| compound | symmetry | case | functional | result |
|---|---|---|---|---|
| 2H-tungsten ditelluride | P6_3/mmc, no. 194 | +1% uniaxial deformation along [0001] | r2SCAN+rVV10 | volume 26.1 Å³/atom |
| triclinic Ta10NiIr | P-1, no. 2 | - | r2SCAN | density 16.71 g/cm³; mean distance to the nearest neighbour 2.778 Å; lattice constant a 5.388 Å; lattice constant b 6.617 Å; lattice constant c 6.977 Å; mean distance from Ir to its 8 nearest neighbours 2.785 Å |
| trigonal Mg3Pt2ZnSi2 | P3m1, no. 156 | - | r2SCAN+rVV10 | volume 16.2 Å³/atom |
| hexagonal yttrium dialuminide | P6/mmm, no. 191 | - | LDA | density of states within about 0.2 eV of the Fermi level 0.404 states/eV per atom; mean Fermi velocity 5.752 10⁵ m/s |